Computed values

When crystalline BAs (F-43m) containing 3.12 Ge_B impurities per hundred B sites (1.1×10²¹ cm⁻³) (periodic charge-neutral doping, pristine r2SCAN lattice constants, SOC not included) is calculated with r2SCAN (remark: not checked against measurements), the dopant scattering strength for electrons 0.01 eV from the band edge at scattering vector 0.66 Å⁻¹, as rms matrix element times cell volume is 11 eV Å³.
We ran TASK on r²SCAN geometries on MgZnO2 (Pmc21) with F on 3.12% of the O sites (1.3×10²¹ cm⁻³) (ordered alloy, periodic array of neutral dopants, site beside 2 Mg and 2 Zn, at the undoped r2SCAN lattice, site symmetry m, no spin-orbit coupling) (remark: not checked against measurements; another form is close in energy, and other methods may prefer it) and found that its dopant scattering strength for electrons 1.26 eV from the band edge at scattering vector 0.74 Å⁻¹, as rms matrix element times cell volume is 39 eV Å³.
When anatase TiO2:Hf (I41/amd) with Hf_Ti on 3.12% of Ti sites, 9.1×10²⁰ cm⁻³ (periodic charge-neutral doping, pristine r2SCAN lattice constants, SOC not included) is calculated with LAK on r²SCAN geometries (remark: not checked against measurements), the dopant scattering strength for electrons 0.12 eV from the band edge at scattering vector 0.66 Å⁻¹, as rms matrix element times cell volume is 39 eV Å³.
When InGaZnO4 (R3m) with Si on 4% of the Zn sites (4.9×10²⁰ cm⁻³) (crystal with Ga and Zn in separate layers, periodic array of neutral dopants, at the undoped r2SCAN lattice, site symmetry m, no spin-orbit coupling) is calculated with TASK on r²SCAN geometries (remark: not checked against measurements), the dopant scattering strength for electrons 0.80 eV from the band edge at scattering vector 0.50 Å⁻¹, as rms matrix element times cell volume is 61 eV Å³.
When c-SrTiO3:Ta (Pm-3m) with Ta_Ti on 6.25% of Ti sites, 1.0×10²¹ cm⁻³ (periodic charge-neutral doping, pristine r2SCAN lattice constants, SOC not included) is calculated with LAK on r²SCAN geometries (remark: not checked against measurements; forms that distort the whole host were lower), the dopant scattering strength for electrons 0.09 eV from the band edge at scattering vector 0.80 Å⁻¹, as rms matrix element times cell volume is 4 eV Å³.
We ran TASK on r²SCAN geometries on BAs (F-43m) with Ge on 1.56% of the B sites (5.7×10²⁰ cm⁻³) (periodic array of neutral dopants, at the undoped r2SCAN lattice, no spin-orbit coupling) (remark: not checked against measurements) and found that its dopant scattering strength for electrons 0.01 eV from the band edge at scattering vector 0.66 Å⁻¹, as rms matrix element times cell volume is 14 eV Å³.
We ran LAK on r²SCAN geometries on C2/m β-Ga2O3 with 1.67% Tl substitution on the Ga sublattice (6.3×10²⁰ dopants/cm³) (neutral impurity under periodic boundary conditions, site surrounded by 6 O, site-symmetry group m (C_s), cell held at the undoped r2SCAN lattice, without spin-orbit coupling) (remark: not checked against measurements; another form is close in energy, and other methods may prefer it) and found that its dopant scattering strength for electrons 0.92 eV from the band edge at scattering vector 0.56 Å⁻¹, as rms matrix element times cell volume is 200 eV Å³.
When ZnO:As (P63mc, [As] = 1.2×10²¹ cm⁻³, 2.78% of Zn sites) (periodic neutral dopants, r2SCAN lattice of the undoped material, dopant site symmetry m, SOC not included) is calculated with r2SCAN (remark: not checked against measurements; another form is close in energy, and other methods may prefer it), the dopant scattering strength for electrons 1.05 eV from the band edge at scattering vector 0.60 Å⁻¹, as rms matrix element times cell volume is 140 eV Å³.
We ran TASK on r²SCAN geometries on α-Ga2O3:In (R-3c) with In_Ga on 3.12% of Ga sites, 1.3×10²¹ cm⁻³ (periodic charge-neutral doping, pristine r2SCAN lattice constants, SOC not included) (remark: not checked against measurements) and found that its dopant scattering strength for electrons 1.31 eV from the band edge at scattering vector 0.70 Å⁻¹, as rms matrix element times cell volume is 15 eV Å³.